Calculated properties

* Co3Ni8 (C2/m, no. 12): PET-OMat-S (machine-learned potential) formation energy 0.00 eV/atom